Simulation summary

bare Cu(111) versus amorphous SiO2 with 4.1 OH per nm², initial uptake of pentakis(dimethylamido)tantalum after the inhibitor butanethiol (100 Pa; a layer with a one-molecule gap in each cell wherever it stays), precursor at 10 Pa by transition-state theory on r2SCAN+rVV10 (no better than guessing on published processes) (remark: this method missed its lab check on sticking probabilities; first steps on ideal surfaces, not a film's selectivity; one patch of a glass that a learned potential made; the limits are for a further step that takes 1 s or no time; the slab has a lower form; this approach missed its lab check on selectivity; uptake on Cu(111) is rough) -> lower limit of log10 of the uptake rate on Cu(111) over that on SiO2 (150 °C) -41.9, lower limit of log10 of the uptake rate on Cu(111) over that on SiO2 (250 °C) -35.0, upper limit of log10 of the uptake rate on Cu(111) over that on SiO2 (150 °C) -35.8, upper limit of log10 of the uptake rate on Cu(111) over that on SiO2 (250 °C) -30.0